Relaxed structures from a DFT study of MoO2(acac)2 adsorbed on Mo(110) precovered with 1.7 acac per nm²

They can include metastable forms and reference structures, such as a clean host or a free molecule. Learned potentials proposed many of the starting structures, and made any amorphous part.

A slab (C25H35Mo101O12), relaxed in rev-vdW-DF2 with the first 50 atoms held:
173
Lattice="13.6343 0 0 -4.5448 12.8545 0 0 0 27.5" pbc="T T F"
Mo 0 0 6
Mo 2.727 0 6
Mo 5.454 0 6
Mo 8.181 0 6
Mo 10.907 0 6
Mo -0.909 2.571 6
Mo 1.818 2.571 6
Mo 4.545 2.571 6
Mo 7.272 2.571 6
Mo 9.998 2.571 6
Mo -1.818 5.142 6
Mo 0.909 5.142 6
Mo 3.636 5.142 6
Mo 6.363 5.142 6
Mo 9.089 5.142 6
Mo -2.727 7.713 6
Mo 0 7.713 6
Mo 2.727 7.713 6
Mo 5.454 7.713 6
Mo 8.181 7.713 6
Mo -3.636 10.284 6
Mo -0.909 10.284 6
Mo 1.818 10.284 6
Mo 4.545 10.284 6
Mo 7.272 10.284 6
Mo 0.909 1.286 8.226
Mo 3.636 1.286 8.226
Mo 6.363 1.286 8.226
Mo 9.089 1.286 8.226
Mo 11.816 1.286 8.226
Mo 0 3.856 8.226
Mo 2.727 3.856 8.226
Mo 5.454 3.856 8.226
Mo 8.181 3.856 8.226
Mo 10.907 3.856 8.226
Mo -0.909 6.427 8.226
Mo 1.818 6.427 8.226
Mo 4.545 6.427 8.226
Mo 7.272 6.427 8.226
Mo 9.999 6.427 8.226
Mo -1.818 8.998 8.226
Mo 0.909 8.998 8.226
Mo 3.636 8.998 8.226
Mo 6.363 8.998 8.226
Mo 9.089 8.998 8.226
Mo -2.727 11.569 8.226
Mo 0 11.569 8.226
Mo 2.727 11.569 8.226
Mo 5.454 11.569 8.226
Mo 8.181 11.569 8.226
Mo 5.483 0.003 10.421
Mo 4.549 2.551 10.402
Mo 9.975 2.567 10.419
Mo 3.664 5.115 10.444
Mo 11.787 5.15 10.446
Mo 0.915 5.154 10.416
Mo 9.116 5.173 10.434
Mo 2.717 7.692 10.437
Mo 3.646 12.842 10.436
Mo 6.376 12.848 10.432
Mo 0.017 0.017 10.473
Mo 1.837 2.575 10.464
Mo 7.261 2.58 10.47
Mo 12.719 2.578 10.462
Mo 6.375 5.144 10.516
Mo 0.001 7.719 10.454
Mo 5.433 7.681 10.453
Mo 8.169 7.716 10.499
Mo 10.898 7.719 10.49
Mo -0.898 10.276 10.486
Mo 1.833 10.281 10.482
Mo 4.544 10.266 10.455
Mo 7.29 10.271 10.465
Mo 9.978 10.273 10.474
Mo -1.815 12.842 10.47
Mo -0.009 3.924 12.548
Mo 1.864 6.4 12.508
Mo 5.501 11.652 12.549
Mo 3.664 1.176 12.585
Mo 6.474 1.235 12.58
Mo 9.132 1.307 12.607
Mo 11.732 1.341 12.588
Mo 2.744 3.771 12.646
Mo 8.244 3.847 12.632
Mo 4.501 6.425 12.626
Mo -1.841 9.014 12.608
Mo 3.659 8.979 12.647
Mo 6.373 9.051 12.627
Mo 5.281 3.712 12.738
Mo 10.867 3.852 12.73
Mo -0.888 6.327 12.691
Mo 7.271 6.34 12.654
Mo 9.997 6.43 12.652
Mo 0.885 8.884 12.675
Mo 9.14 9.11 12.711
Mo -2.627 11.539 12.653
Mo 0.167 11.555 12.698
Mo 2.81 11.587 12.675
Mo 8.241 11.648 12.686
Mo 0.853 1.335 12.802
O 12.935 0.518 14
O 1.242 3.086 13.951
O 2.372 0.364 14.057
O 6.128 2.428 14.266
O 5.803 6.382 14.254
O -0.424 8.986 14.334
O 3.64 10.345 14.269
O 8.482 10.305 14.373
C 6.055 10.249 14.468
C -1.086 11.247 14.48
C 7.353 3.052 14.594
C 7.205 4.497 14.602
C 5.773 4.977 14.554
C 11.357 5.449 14.592
H 9.305 6.464 14.623
C 4.754 9.562 14.63
C -0.914 12.707 14.553
O 11.236 4.047 14.729
C 7.336 9.552 14.679
C 0.003 10.287 14.654
H -2.122 10.862 14.734
H 6.05 11.369 14.658
Mo -0.641 2.517 14.818
C -0.961 6.02 14.959
H -0.958 7.107 15.119
H 7.846 5.026 15.325
C 10.206 6.184 15.264
H 8.242 1.271 15.395
H 5.297 0.687 15.646
C 4.208 0.599 15.734
C 8.127 2.336 15.661
H 3.948 5.141 15.702
H 10.55 7.114 15.731
H 3.43 8.258 15.711
H 3.795 1.619 15.753
H 9.13 2.765 15.791
C 4.969 4.747 15.82
C -0.044 5.341 15.793
H 7.081 7.68 15.784
C 4.422 8.713 15.838
H 1.721 9.612 15.764
H 8.683 8.445 15.898
C 7.603 8.641 15.859
C 0.887 10.316 15.875
O 11.452 1.797 16.001
H 9.768 5.519 16.028
H 5.136 7.898 15.97
H 1.317 11.313 16.035
O 0.648 1.466 16.075
H 4.904 3.675 16.053
O -0.072 4.085 16.051
H 1.122 7.137 16.078
H 5.018 12.706 16.378
H 1.967 5.599 16.483
C 1.01 6.136 16.514
H 7.578 2.387 16.624
H 3.968 0.103 16.685
C 11.48 0.735 16.73
H 5.45 5.265 16.674
H 4.412 9.341 16.749
H 7.313 9.13 16.807
H 0.298 10.033 16.77
H -2.585 11.99 16.839
C 0.313 0.496 16.852
C 12.643 0.06 17.109
C 10.152 0.234 17.228
H 0.722 6.237 17.574
C -3.1 12.652 17.554
H 9.577 1.054 17.679
H 7.984 12.054 17.767
H 2.172 0.535 17.914
H 5.73 12.281 17.96
H -3.458 12.043 18.392

A slab (C25H35Mo101O12), relaxed in rev-vdW-DF2 with the first 50 atoms held:
173
Lattice="13.6343 0 0 -4.5448 12.8545 0 0 0 27.5" pbc="T T F"
Mo 0 0 6
Mo 2.727 0 6
Mo 5.454 0 6
Mo 8.181 0 6
Mo 10.907 0 6
Mo -0.909 2.571 6
Mo 1.818 2.571 6
Mo 4.545 2.571 6
Mo 7.272 2.571 6
Mo 9.998 2.571 6
Mo -1.818 5.142 6
Mo 0.909 5.142 6
Mo 3.636 5.142 6
Mo 6.363 5.142 6
Mo 9.089 5.142 6
Mo -2.727 7.713 6
Mo 0 7.713 6
Mo 2.727 7.713 6
Mo 5.454 7.713 6
Mo 8.181 7.713 6
Mo -3.636 10.284 6
Mo -0.909 10.284 6
Mo 1.818 10.284 6
Mo 4.545 10.284 6
Mo 7.272 10.284 6
Mo 0.909 1.286 8.226
Mo 3.636 1.286 8.226
Mo 6.363 1.286 8.226
Mo 9.089 1.286 8.226
Mo 11.816 1.286 8.226
Mo 0 3.856 8.226
Mo 2.727 3.856 8.226
Mo 5.454 3.856 8.226
Mo 8.181 3.856 8.226
Mo 10.907 3.856 8.226
Mo -0.909 6.427 8.226
Mo 1.818 6.427 8.226
Mo 4.545 6.427 8.226
Mo 7.272 6.427 8.226
Mo 9.999 6.427 8.226
Mo -1.818 8.998 8.226
Mo 0.909 8.998 8.226
Mo 3.636 8.998 8.226
Mo 6.363 8.998 8.226
Mo 9.089 8.998 8.226
Mo -2.727 11.569 8.226
Mo 0 11.569 8.226
Mo 2.727 11.569 8.226
Mo 5.454 11.569 8.226
Mo 8.181 11.569 8.226
Mo 5.49 0.008 10.413
Mo 4.551 2.557 10.403
Mo 9.979 2.566 10.421
Mo 3.656 5.122 10.441
Mo 11.787 5.147 10.442
Mo 0.914 5.154 10.42
Mo 9.114 5.169 10.435
Mo 2.71 7.698 10.444
Mo 3.646 12.842 10.437
Mo 6.383 12.848 10.438
Mo 0.014 0.027 10.465
Mo -0.904 2.569 10.472
Mo 1.839 2.572 10.48
Mo 7.263 2.581 10.473
Mo 6.373 5.147 10.511
Mo -0.005 7.721 10.454
Mo 5.426 7.684 10.454
Mo 8.163 7.717 10.496
Mo 10.889 7.711 10.479
Mo -0.888 10.27 10.46
Mo 1.825 10.284 10.488
Mo 4.537 10.27 10.459
Mo 7.284 10.273 10.468
Mo 9.971 10.273 10.466
Mo -1.809 12.853 10.464
Mo -0.011 3.907 12.548
Mo 1.851 6.414 12.515
Mo -2.667 11.498 12.539
Mo 5.497 11.659 12.547
Mo 3.686 1.206 12.596
Mo 6.489 1.253 12.588
Mo 9.143 1.307 12.604
Mo 11.763 1.346 12.599
Mo 2.731 3.794 12.649
Mo 8.251 3.854 12.634
Mo 4.494 6.43 12.628
Mo -1.857 9.004 12.6
Mo 6.353 9.053 12.626
Mo 5.295 3.748 12.723
Mo 10.873 3.851 12.734
Mo -0.896 6.334 12.681
Mo 7.261 6.337 12.653
Mo 9.992 6.428 12.65
Mo 0.846 8.903 12.679
Mo 3.647 8.988 12.656
Mo 9.107 9.092 12.709
Mo 0.097 11.581 12.674
Mo 2.795 11.595 12.672
Mo 8.257 11.663 12.701
Mo 0.956 1.248 12.87
O 1.238 3.078 13.946
O 12.957 0.518 14.03
O 2.627 0.822 14.338
O 6.143 2.469 14.255
O 5.798 6.42 14.255
O -0.541 9.071 14.32
O 3.619 10.357 14.275
O 8.47 10.301 14.372
C 6.041 10.259 14.467
C -1.159 11.391 14.47
C 7.36 3.098 14.602
C 7.202 4.541 14.602
C 5.767 5.014 14.551
C 11.354 5.459 14.589
H 9.302 6.476 14.617
C 4.735 9.576 14.636
H -2.238 11.067 14.639
C -0.865 12.822 14.639
O 11.233 4.058 14.733
C 7.32 9.557 14.681
C -0.122 10.367 14.666
H 6.04 11.378 14.659
Mo -0.643 2.523 14.821
C -0.963 6.034 14.949
H -0.964 7.121 15.113
H 7.838 5.078 15.323
C 10.203 6.196 15.258
H 8.251 1.322 15.412
H 5.6 0.337 15.611
C 8.13 2.386 15.676
H 3.937 5.181 15.687
H 10.548 7.129 15.72
H 3.402 8.3 15.736
H 1.515 9.495 15.732
C 4.53 0.506 15.775
H 4.371 1.588 15.844
H 9.132 2.818 15.809
C 4.955 4.78 15.81
C -0.049 5.356 15.789
H 7.052 7.692 15.793
H 8.661 8.444 15.901
C 7.583 8.649 15.863
C 4.404 8.739 15.851
C 0.787 10.305 15.871
O 11.466 1.801 16.023
H 4.879 3.708 16.037
O -0.077 4.102 16.044
H 9.765 5.535 16.025
H 1.161 7.127 16.041
H 5.107 7.913 15.983
H 1.355 11.226 16.029
O 0.64 1.518 16.101
H 5.049 12.713 16.385
C 0.996 6.153 16.521
H 7.578 2.436 16.637
H 1.935 5.586 16.566
H 4.241 0.04 16.731
H 5.433 5.289 16.671
C 11.507 0.741 16.756
H 7.298 9.145 16.809
H 4.411 9.372 16.759
H 0.195 10.089 16.782
H -2.552 12.049 16.825
C 0.339 0.54 16.877
C 12.677 0.081 17.142
C 10.179 0.227 17.243
C -3.038 12.726 17.547
H 0.66 6.324 17.558
H 9.601 1.04 17.704
H 2.246 0.626 17.843
H 8.031 12.073 17.799
H 5.756 12.263 17.963
H -3.347 12.138 18.42

A slab (C25H35Mo101O12), relaxed in rev-vdW-DF2 with the first 50 atoms held:
173
Lattice="13.6343 0 0 -4.5448 12.8545 0 0 0 27.5" pbc="T T F"
Mo 0 0 6
Mo 2.727 0 6
Mo 5.454 0 6
Mo 8.181 0 6
Mo 10.907 0 6
Mo -0.909 2.571 6
Mo 1.818 2.571 6
Mo 4.545 2.571 6
Mo 7.272 2.571 6
Mo 9.998 2.571 6
Mo -1.818 5.142 6
Mo 0.909 5.142 6
Mo 3.636 5.142 6
Mo 6.363 5.142 6
Mo 9.089 5.142 6
Mo -2.727 7.713 6
Mo 0 7.713 6
Mo 2.727 7.713 6
Mo 5.454 7.713 6
Mo 8.181 7.713 6
Mo -3.636 10.284 6
Mo -0.909 10.284 6
Mo 1.818 10.284 6
Mo 4.545 10.284 6
Mo 7.272 10.284 6
Mo 0.909 1.286 8.226
Mo 3.636 1.286 8.226
Mo 6.363 1.286 8.226
Mo 9.089 1.286 8.226
Mo 11.816 1.286 8.226
Mo 0 3.856 8.226
Mo 2.727 3.856 8.226
Mo 5.454 3.856 8.226
Mo 8.181 3.856 8.226
Mo 10.907 3.856 8.226
Mo -0.909 6.427 8.226
Mo 1.818 6.427 8.226
Mo 4.545 6.427 8.226
Mo 7.272 6.427 8.226
Mo 9.999 6.427 8.226
Mo -1.818 8.998 8.226
Mo 0.909 8.998 8.226
Mo 3.636 8.998 8.226
Mo 6.363 8.998 8.226
Mo 9.089 8.998 8.226
Mo -2.727 11.569 8.226
Mo 0 11.569 8.226
Mo 2.727 11.569 8.226
Mo 5.454 11.569 8.226
Mo 8.181 11.569 8.226
Mo 10.915 0.022 10.442
Mo 4.518 2.541 10.407
Mo 1.809 2.585 10.43
Mo -1.814 5.13 10.448
Mo 3.605 5.165 10.446
Mo -2.707 7.723 10.439
Mo 2.744 7.729 10.392
Mo 8.206 7.699 10.431
Mo -0.89 10.304 10.438
Mo 1.852 10.265 10.424
Mo 7.256 10.269 10.444
Mo -4.517 12.836 10.416
Mo 0.938 12.835 10.424
Mo 8.206 0.006 10.496
Mo -0.911 2.577 10.468
Mo 7.278 2.552 10.48
Mo 9.979 2.57 10.457
Mo 0.882 5.13 10.488
Mo 6.358 5.149 10.472
Mo 9.074 5.125 10.506
Mo -0.003 7.71 10.494
Mo 5.461 7.72 10.475
Mo -3.616 10.271 10.466
Mo 4.554 10.315 10.485
Mo -1.829 12.852 10.457
Mo 5.337 3.797 12.498
Mo 3.631 1.18 12.555
Mo 11.895 1.298 12.559
Mo 2.736 3.91 12.643
Mo -0.994 6.36 12.65
Mo 10.021 6.424 12.598
Mo 6.424 8.947 12.6
Mo 0.899 8.959 12.63
Mo 9.083 8.988 12.591
Mo 0.059 11.549 12.566
Mo 8.164 11.582 12.611
Mo 9.207 1.243 12.709
Mo 0.902 1.349 12.65
Mo 6.34 1.291 12.654
Mo 10.934 3.776 12.659
Mo 0.1 3.889 12.697
Mo 4.477 6.426 12.693
Mo 1.846 6.525 12.657
Mo 7.191 6.452 12.704
Mo -1.743 8.964 12.721
Mo 3.683 8.981 12.686
Mo -2.595 11.458 12.714
Mo 5.548 11.627 12.727
Mo 2.624 11.654 12.656
Mo 8.051 3.946 12.846
O 6.482 2.866 13.954
O 5.191 9.99 14.028
O 2.139 0.268 14.106
O 4.234 4.641 14.085
O 9.504 10.754 14.123
O 9.35 3.015 14.176
O -0.098 5.364 14.308
O 8.212 5.56 14.364
O -1.448 7.734 14.367
O 4.906 12.739 14.438
C 13.389 0.195 14.606
C 0.979 7.566 14.605
C -0.249 8.412 14.621
C 1.043 0.896 14.745
Mo 6.206 4.82 14.668
C 1.06 6.086 14.673
C 9.479 6.082 14.74
C 3.927 9.817 14.697
C 8.552 11.613 14.717
C 10.444 3.636 14.803
C 10.505 5.073 14.841
C 3.177 11.077 14.843
C 3.624 12.418 14.835
H 12.6 0.77 15.112
H 1.779 8.01 15.201
H 11.427 5.427 15.315
H 2.245 10.938 15.398
H 7.747 1.584 15.548
H 8.639 7.917 15.472
H 10.99 1.75 15.646
H -1.241 10.037 15.648
H 7.429 10.022 15.609
H 2.026 4.423 15.65
C 7.557 0.537 15.809
H 2.341 2.231 15.794
C 1.798 5.481 15.838
C 9.401 7.178 15.77
H 10.373 7.685 15.842
H 4.6 8.072 15.785
C -0.391 9.354 15.801
H 6.47 0.394 15.888
C 11.091 2.819 15.882
H 0.514 9.964 15.933
C 7.788 11.032 15.864
C 1.418 1.661 15.975
H 12.153 3.085 15.98
H 2.752 6 16.011
C 4.066 9.015 15.961
O 5.984 6.356 16.093
H 6.908 11.657 16.084
H 0.623 2.365 16.258
O 7.02 3.782 16.29
H 3.077 8.793 16.389
H -0.562 8.776 16.729
H 4.612 9.611 16.715
H 8.003 0.34 16.804
H 1.592 0.975 16.827
H 1.18 5.551 16.756
H 9.133 6.774 16.764
H 8.416 10.969 16.774
H 10.602 2.998 16.858
C 6.427 6.435 17.305
H 6.583 8.575 17.373
C 7.276 4.121 17.503
H 8.671 2.542 17.914
C 7.055 5.402 18.012
C 6.236 7.751 18.012
H 5.17 7.924 18.219
C 7.807 3.027 18.389
H 7.035 2.252 18.514
H 7.343 5.599 19.044
H 6.785 7.772 18.961
H 8.095 3.405 19.377

A slab (C25H35Mo101O12), relaxed in rev-vdW-DF2 with the first 50 atoms held:
173
Lattice="13.6343 0 0 -4.5448 12.8545 0 0 0 27.5" pbc="T T F"
Mo 0 0 6
Mo 2.727 0 6
Mo 5.454 0 6
Mo 8.181 0 6
Mo 10.907 0 6
Mo -0.909 2.571 6
Mo 1.818 2.571 6
Mo 4.545 2.571 6
Mo 7.272 2.571 6
Mo 9.998 2.571 6
Mo -1.818 5.142 6
Mo 0.909 5.142 6
Mo 3.636 5.142 6
Mo 6.363 5.142 6
Mo 9.089 5.142 6
Mo -2.727 7.713 6
Mo 0 7.713 6
Mo 2.727 7.713 6
Mo 5.454 7.713 6
Mo 8.181 7.713 6
Mo -3.636 10.284 6
Mo -0.909 10.284 6
Mo 1.818 10.284 6
Mo 4.545 10.284 6
Mo 7.272 10.284 6
Mo 0.909 1.286 8.226
Mo 3.636 1.286 8.226
Mo 6.363 1.286 8.226
Mo 9.089 1.286 8.226
Mo 11.816 1.286 8.226
Mo 0 3.856 8.226
Mo 2.727 3.856 8.226
Mo 5.454 3.856 8.226
Mo 8.181 3.856 8.226
Mo 10.907 3.856 8.226
Mo -0.909 6.427 8.226
Mo 1.818 6.427 8.226
Mo 4.545 6.427 8.226
Mo 7.272 6.427 8.226
Mo 9.999 6.427 8.226
Mo -1.818 8.998 8.226
Mo 0.909 8.998 8.226
Mo 3.636 8.998 8.226
Mo 6.363 8.998 8.226
Mo 9.089 8.998 8.226
Mo -2.727 11.569 8.226
Mo 0 11.569 8.226
Mo 2.727 11.569 8.226
Mo 5.454 11.569 8.226
Mo 8.181 11.569 8.226
Mo 9.979 2.568 10.421
Mo 3.647 5.124 10.428
Mo 9.106 5.133 10.441
Mo 0.903 5.15 10.42
Mo 11.801 5.151 10.43
Mo -0.007 7.726 10.429
Mo 2.729 7.679 10.409
Mo 8.185 7.712 10.449
Mo 1.828 10.274 10.443
Mo 0.893 12.834 10.401
Mo 3.645 12.849 10.438
Mo 6.353 12.842 10.414
Mo 2.747 0.022 10.478
Mo 1.838 2.552 10.505
Mo 4.553 2.587 10.508
Mo 7.265 2.59 10.472
Mo 12.712 2.566 10.466
Mo 6.371 5.169 10.454
Mo 5.463 7.724 10.503
Mo 10.893 7.689 10.46
Mo -3.614 10.297 10.473
Mo -0.921 10.291 10.483
Mo 4.579 10.263 10.488
Mo 7.301 10.29 10.46
Mo -4.532 12.841 10.491
Mo -0.044 3.884 12.544
Mo 1.827 6.412 12.508
Mo 6.423 1.132 12.614
Mo 9.112 1.203 12.611
Mo 11.692 1.302 12.563
Mo 8.162 3.788 12.596
Mo 9.982 6.372 12.592
Mo 7.37 6.457 12.583
Mo 0.957 8.952 12.591
Mo 0.022 11.505 12.632
Mo 5.393 11.527 12.639
Mo 2.682 11.55 12.595
Mo 10.847 3.846 12.713
Mo 2.679 3.893 12.679
Mo 5.484 3.946 12.69
Mo -0.889 6.368 12.742
Mo 4.526 6.454 12.68
Mo -1.706 8.861 12.665
Mo 3.536 8.978 12.681
Mo 6.513 9.045 12.705
Mo 9.187 9.071 12.694
Mo 8.169 11.649 12.652
Mo -2.626 11.651 12.719
Mo 0.948 1.25 12.779
Mo 3.775 1.274 12.79
O 12.92 0.454 13.924
O 1.187 3.043 13.933
O 4.099 3.306 14.098
O 9.553 10.855 14.069
O 6.591 7.501 14.214
O 6.824 3.48 14.28
O 5.549 10.076 14.275
O -1.328 11.201 14.324
C 6.8 2.106 14.603
C 5.486 1.456 14.728
O 11.211 3.811 14.722
C 11.214 5.215 14.681
C 5.354 6.996 14.688
C 4.344 9.458 14.688
C -1.361 9.86 14.744
C 4.158 2.083 14.822
Mo -0.667 2.406 14.793
C 4.292 7.998 14.758
C 9.649 9.634 14.777
C -2.611 9.194 14.938
C -1.113 5.847 14.986
H 9.638 6.718 15.093
H -1.143 6.935 15.135
H 0.752 9.717 15.213
H 5.535 0.53 15.313
H 8.876 2.005 15.288
H 3.428 7.655 15.336
H 9.195 5.03 15.441
H 3.444 11.272 15.445
C 10.022 5.752 15.478
H -2.531 8.284 15.537
C 7.854 1.751 15.625
H 7.681 9.889 15.609
H 6.256 5.284 15.654
C -0.229 9.567 15.699
C -0.113 5.208 15.757
C 3.656 10.241 15.779
H 7.818 0.679 15.856
O 0.686 1.283 15.893
C 5.518 6.069 15.869
H 1.124 6.987 15.865
C 8.649 9.448 15.889
O 11.513 1.673 16.057
H 2.509 2.572 16.136
O -0.12 3.959 16.059
H 1.978 5.43 16.108
H 4.561 5.575 16.1
H 8.481 8.378 16.077
H -0.281 8.548 16.1
H 2.708 9.77 16.067
C 3.546 2.223 16.184
C 1.05 5.987 16.311
H -2.279 12.153 16.317
H 10.317 5.912 16.534
H 7.668 2.319 16.559
H -0.288 10.273 16.55
C 0.418 0.308 16.694
H 3.572 1.259 16.704
H 4.307 10.289 16.673
H 4.152 2.941 16.77
H 5.841 6.636 16.764
H 8.999 9.915 16.826
H 5.146 12.597 16.79
C 11.601 0.676 16.866
C -2.938 12.375 17.171
C 8.232 12.828 17.155
H 0.95 6.075 17.406
C 10.315 0.27 17.528
H -3.243 11.441 17.659
H 2.181 0.115 17.898
H 9.76 1.161 17.853
H 8.156 11.998 17.855
H 5.941 12.458 18.382

A slab (C15H21Mo100O6), relaxed in rev-vdW-DF2 with the first 50 atoms held:
142
Lattice="13.6343 0 0 -4.5448 12.8545 0 0 0 27.5" pbc="T T F"
Mo 0 0 6
Mo 2.727 0 6
Mo 5.454 0 6
Mo 8.181 0 6
Mo 10.907 0 6
Mo -0.909 2.571 6
Mo 1.818 2.571 6
Mo 4.545 2.571 6
Mo 7.272 2.571 6
Mo 9.998 2.571 6
Mo -1.818 5.142 6
Mo 0.909 5.142 6
Mo 3.636 5.142 6
Mo 6.363 5.142 6
Mo 9.089 5.142 6
Mo -2.727 7.713 6
Mo 0 7.713 6
Mo 2.727 7.713 6
Mo 5.454 7.713 6
Mo 8.181 7.713 6
Mo -3.636 10.284 6
Mo -0.909 10.284 6
Mo 1.818 10.284 6
Mo 4.545 10.284 6
Mo 7.272 10.284 6
Mo 0.909 1.286 8.226
Mo 3.636 1.286 8.226
Mo 6.363 1.286 8.226
Mo 9.089 1.286 8.226
Mo 11.816 1.286 8.226
Mo 0 3.856 8.226
Mo 2.727 3.856 8.226
Mo 5.454 3.856 8.226
Mo 8.181 3.856 8.226
Mo 10.907 3.856 8.226
Mo -0.909 6.427 8.226
Mo 1.818 6.427 8.226
Mo 4.545 6.427 8.226
Mo 7.272 6.427 8.226
Mo 9.999 6.427 8.226
Mo -1.818 8.998 8.226
Mo 0.909 8.998 8.226
Mo 3.636 8.998 8.226
Mo 6.363 8.998 8.226
Mo 9.089 8.998 8.226
Mo -2.727 11.569 8.226
Mo 0 11.569 8.226
Mo 2.727 11.569 8.226
Mo 5.454 11.569 8.226
Mo 8.181 11.569 8.226
Mo 2.755 0.008 10.44
Mo 10.903 0.007 10.426
Mo 12.722 2.572 10.442
Mo 0.897 5.139 10.43
Mo 3.63 5.125 10.442
Mo 9.095 5.129 10.436
Mo 11.817 5.13 10.44
Mo -0.011 7.722 10.435
Mo 2.715 7.69 10.408
Mo 8.175 7.706 10.44
Mo 10.888 7.685 10.413
Mo 1.822 10.283 10.443
Mo 0.896 12.841 10.414
Mo 1.837 2.56 10.476
Mo 4.574 2.584 10.479
Mo 7.267 2.587 10.495
Mo 9.989 2.571 10.465
Mo 6.373 5.159 10.469
Mo 5.457 7.725 10.494
Mo -3.619 10.287 10.503
Mo -0.93 10.297 10.495
Mo 4.576 10.274 10.489
Mo 7.291 10.299 10.472
Mo -4.534 12.853 10.46
Mo 3.646 12.852 10.454
Mo 9.986 6.387 12.544
Mo 9.149 1.216 12.603
Mo 0.912 1.344 12.576
Mo 11.82 1.27 12.58
Mo 10.899 3.839 12.592
Mo -0.012 3.854 12.597
Mo 2.657 3.926 12.599
Mo -0.902 6.403 12.577
Mo 1.799 6.405 12.562
Mo 7.356 6.448 12.596
Mo 0.949 8.954 12.586
Mo 2.672 11.568 12.583
Mo 8.179 11.659 12.61
Mo 6.41 1.135 12.651
Mo 3.701 1.318 12.694
Mo 8.156 3.808 12.664
Mo 5.463 3.927 12.7
Mo 4.524 6.455 12.673
Mo -1.784 8.867 12.667
Mo 3.517 8.983 12.672
Mo 6.464 9.011 12.693
Mo 9.164 9.003 12.681
Mo -0.011 11.507 12.651
Mo 5.429 11.527 12.675
Mo -2.712 11.732 12.715
O 3.991 3.248 14.092
O 6.556 7.499 14.23
O 9.463 11.3 14.229
O 6.757 3.383 14.292
O 5.498 10.052 14.264
O -1.407 11.135 14.273
C 6.66 2.034 14.7
C 5.317 6.998 14.698
C 4.297 9.441 14.695
C -1.592 9.788 14.668
C 9.399 9.966 14.697
C 4.02 1.997 14.758
C 4.257 7.993 14.794
C -2.953 9.277 14.774
C 5.354 1.441 14.871
H 8.759 1.846 15.233
H 10.632 8.347 15.348
H 0.444 9.544 15.335
H 5.378 0.497 15.425
H 3.388 7.64 15.359
H 3.383 11.281 15.357
H 2.036 2.213 15.554
H 6.217 5.262 15.62
H 7.468 10.249 15.623
C 7.758 1.648 15.662
C -0.58 9.346 15.697
C 3.576 10.261 15.735
C 5.467 6.031 15.849
C 8.438 9.784 15.847
H 7.7 0.585 15.927
C 3.023 1.844 15.871
H -0.668 8.27 15.902
H 4.509 5.525 16.046
H 8.264 8.714 16.032
H 2.615 9.804 16.003
H 2.921 0.78 16.134
H 7.673 2.251 16.585
H -0.725 9.906 16.641
H 4.197 10.346 16.648
H 3.339 2.401 16.773
H 5.773 6.57 16.765
H 8.852 10.24 16.765
